Calculated properties

formula  symmetry  case  functional  remark  surface energy per unit area [J m-2]
(100)-oriented Au6Cu3Ga2 surface  P-1  d_slab = 4.6 Å  LDA  doubtful: it includes the strain energy of another functional's geometry  1.53
HfTaSi  P4/nmm  (100) surface, 9.5 Å film  r²SCAN  -  2.61
Sn4Bi2P  R-3m  (10-11) surface, 3.7 Å film  r²SCAN  -  0.46
(100)-oriented InGaSSe surface  P2/m  d_slab = 9.4 Å  PBEsol  -  0.42